First-principles data

r2SCAN meta-GGA run on Sc₆PdGa₃ [P2₁/m] finished: on-site magnetic moment m_Pd = 0.04 μB
r2SCAN meta-GGA run on Ni₂IrPt₃ [Cmmm] finished: on-site magnetic moment m_Ir = 0.26 μB
r2SCAN meta-GGA run on Ti₃Sn [Pm3̄m] finished: on-site magnetic moment m_Ti = 1.07 μB, on-site magnetic moment m_Sn = -0.06 μB
r2SCAN+U run on MnNbO4 [I-4m2] finished: on-site magnetic moment m_Mn = 3.48 μB
r2SCAN+rVV10 run on CsEuAg2Te4 [P4mm] finished: on-site magnetic moment m_Eu = 6.80 μB
r2SCAN meta-GGA run on V₄MnRu₃ [P4/mmm] finished: on-site magnetic moment m_Mn = -2.55 μB
r2SCAN+U+rVV10 run on CuNi₅Br₁₂ [C2/m] finished: on-site magnetic moment m_Cu = -0.51 μB
r2SCAN meta-GGA run on Pd₃Pt [Pmm2] finished: on-site magnetic moment m_Pt = 0.44 μB
r2SCAN+rVV10 run on RbTlPaBr₆ [P3̄1c] finished: on-site magnetic moment m_Pa = 0.97 μB
r2SCAN meta-GGA run on Na₂PuSe₂S [C2/m] finished: on-site magnetic moment m_Pu = 4.12 μB, on-site magnetic moment m_Se = -0.12 μB, on-site magnetic moment m_S = -0.08 μB
r2SCAN meta-GGA run on LiAc2IrO6 [R-3] finished: on-site magnetic moment m_Ir = 0.84 μB, on-site magnetic moment m_O = 0.12 μB
r2SCAN meta-GGA run on Sc4TiAl3 [P4/mmm] finished: on-site magnetic moment m_Sc = 0.22 μB, on-site magnetic moment m_Ti = 1.76 μB
r2SCAN meta-GGA run on V₂CrPd [P4/mmm] finished: on-site magnetic moment m_V = 1.50 μB, on-site magnetic moment m_Cr = -1.66 μB, on-site magnetic moment m_Pd = 0.15 μB
r2SCAN meta-GGA run on Cr₂RuPt₉ [P4/mmm] finished: on-site magnetic moment m_Cr = 3.17 μB, on-site magnetic moment m_Ru = -1.97 μB
r2SCAN meta-GGA run on Sr₂MgRhO₅ [Cmc2₁] finished: on-site magnetic moment m_Rh = 0.50 μB
r2SCAN+rVV10 run on CsZnCrTe₃ [P2₁/m] finished: on-site magnetic moment m_Cr = 3.22 μB
r2SCAN meta-GGA run on CoNi₅Rh₂ [I4/mmm] finished: on-site magnetic moment m_Co = 2.10 μB, on-site magnetic moment m_Rh = 0.87 μB
r2SCAN+U+rVV10 run on Cs₂CoBr₂F₂ [C2/m] finished: on-site magnetic moment m_Co = 2.51 μB, on-site magnetic moment m_Br = 0.05 μB, on-site magnetic moment m_F = 0.04 μB
r2SCAN meta-GGA run on Mg3MnCo8 [R3m] finished: on-site magnetic moment m_Mn = 3.83 μB
r2SCAN+U run on K₂NaPuF₆ [P2₁/c] finished: on-site magnetic moment m_Pu = 4.37 μB
r2SCAN meta-GGA run on Sr₂PuNbO₆ [C2/m] finished: on-site magnetic moment m_Pu = 4.25 μB, on-site magnetic moment m_Nb = 0.07 μB
r2SCAN+U run on NiV₅(PO₄)₆ [P1] finished: on-site magnetic moment m_Ni = -1.72 μB
r2SCAN meta-GGA run on Fr₃FeH₆ [Fm3̄m] finished: on-site magnetic moment m_Fe = 0.88 μB
r2SCAN meta-GGA run on Mn₃NiIr₄ [Pmmm] finished: on-site magnetic moment m_Ni = 0.55 μB
r2SCAN+rVV10 run on K₃Sc₂CrSe₆ [C2/m] finished: on-site magnetic moment m_Cr = 2.97 μB
r2SCAN meta-GGA run on Na₂US₃ [C2/m] finished: on-site magnetic moment m_U = 1.94 μB
r2SCAN meta-GGA run on Ni₃Pd [P6₃/mmc] finished: on-site magnetic moment m_Ni = 0.85 μB, on-site magnetic moment m_Pd = 0.27 μB
r2SCAN+rVV10 run on CuAl2Cl8 [P21/c] finished: on-site magnetic moment m_Cu = 0.58 μB
r2SCAN+U run on MnWO₃ [R3̄] finished: on-site magnetic moment m_Mn = 4.11 μB, on-site magnetic moment m_W = -0.92 μB
r2SCAN+U+rVV10 run on Tl₃TiBr₆ [P2₁/c] finished: on-site magnetic moment m_Ti = 0.89 μB
r2SCAN meta-GGA run on Sc₃Fe₇Cu₂ [R3̄m] finished: on-site magnetic moment m_Cu = 0.09 μB
r2SCAN meta-GGA run on PuTcPH₂ [Cmcm] finished: on-site magnetic moment m_Pu = 4.21 μB, on-site magnetic moment m_Tc = -0.10 μB, on-site magnetic moment m_P = -0.09 μB